| Crystal | Space group | Method | Calculated energy gap [eV] |
|---|---|---|---|
| Cu₂CdGeSeS₃ | No. 8 | HSE06 | 1.46 |